{"formula": "Au1 Lu1 Y2 Zn2", "sg": "P-3m1", "xc": "HSE06", "ΔEf [eV atom⁻¹]": -0.56}